Computed values

PBEsol predicts that wurtzite AlN with B on 25% of the cation sites, with the dopants filling whole columns along c (stress-free, Al36B12N48 cell, lowest unconstrained path found for polarization reversal in 48 formula units) (remark: not checked against measurements) has a polarization switching barrier of 89.6 meV per formula unit.
optB88-vdW//rev-vdW-DF2 gives the reaction SiF(CH3)2* → SiFCH3* + CH3* on Ru(0001) (remark: the same calculation in rev-vdW-DF2 missed its lab check) a barrier height from the adsorbed reactant to the transition state of 0.24 eV.